First-principles data

RPBE on r2SCAN geometries run on TaB2 (P6/mmm), Ta-site Ag (remark: not checked against measurements) finished: solution energy of Ag relative to bulk Ag and bulk Ta = 3.88 eV
RPBE on rescaled r2SCAN geometries run on Pd2Si (P-62m), V_Pd–Cl complex, lowest inequivalent Pd site, Cl nearest neighbours: 6 Pd, 5 Si, host Si off lattice sites, including creation of the vacancy, HCl as Cl source (H2 given off), removed Pd relative to pure Pd (remark: not checked against measurements) finished: dissolution energy neglecting zero-point vibrations = 3.52 eV, solution energy E_sol with r²SCAN ZPE = 3.50 eV
DFT-r2SCAN run on TiB2 (P6/mmm), Ti-site Mg, chemical potentials bounded by the elemental phases or spontaneous vacancy formation, competing compounds not considered (remark: not checked against measurements; may not be converged with the cell's size) finished: defect formation energy of dissolved Mg, Ti-rich chemical potentials, bulk Mg reference = 3.10 eV, defect formation energy of dissolved Mg, B-rich chemical potentials, bulk Mg reference = -0.26 eV
RPBE on r2SCAN geometries run on Ti2CN (I4_1/amd), Ti-site Au, atomically ordered alloy (remark: not checked against measurements) finished: solution energy of Au relative to bulk Au and bulk Ti = 7.73 eV
RPBE on r2SCAN geometries run on OsAl (Pm-3m), Mn on Os's site, rich limits set by the pure elements or spontaneous vacancies, ignoring other compounds (remark: not checked against measurements) finished: defect formation energy of dissolved Mn, Os-rich chemical potentials, bulk Mn reference = -0.06 eV, defect formation energy of dissolved Mn, Al-rich chemical potentials, bulk Mn reference = -0.79 eV
optB86b-vdW on r2SCAN geometries run on NbN (P-6m2), Nb-site Ga (remark: not checked against measurements) finished: solution energy of Ga relative to bulk Ga and bulk Nb = 4.08 eV
PBEsol on r2SCAN geometries run on an extra V atom in amorphous Ta40W35Si25, relaxed from the largest voids, mean over sites (remark: not checked against measurements; a learned potential made the glass; the glass settled further at some sites) finished: solution energy relative to bulk V = 0.50 eV
PBEsol on r2SCAN geometries run on AuAl2 (Fm-3m), Au-site La (remark: not checked against measurements) finished: solution energy of La relative to bulk La and bulk Au = 3.56 eV